Task: estimate the r²SCAN result for Cd<sub>2</sub>SnSe<sub>2</sub>S<sub>2</sub> (space group Fmm2).
Answer: E<sub>f</sub> -0.63 eV atom⁻¹

Task: estimate the HSE06 result for Li2SnGeSe3S (space group Cm).
Answer: E<sub>f</sub> -0.78 eV atom⁻¹

Q: What does LDA give for WVPd<sub>4</sub> (space group P4/mmm) (remark: doubtful: it includes the strain energy of another functional's geometry)?
A: The E<sub>f</sub> is -0.19 eV atom⁻¹.

Task: estimate the SevenNet-l3i5 (machine-learned potential) result for NbMoN (space group P4/nmm).
Answer: E<sub>f</sub> -0.75 eV atom⁻¹